First-principles data

* free-standing ZrO2 slab (parent phase: polar orthorhombic Pca21, orientation: (100), cation layers: 6), c as the polar axis, uptake of 4 H2O per surface in a 26 Å² cell: one-shot HSE06 on r²SCAN+rVV10 orbitals and geometries (remark: not checked against measurements; some molecules are loosely bound and turn easily; sensitive to the arrangement of H; the k-mesh can miss a band edge) electron affinity χ referenced to the bulk CBM on the side with the higher vacuum level 2.41 eV, bulk-referenced electron affinity (lower-vacuum-level side) 0.85 eV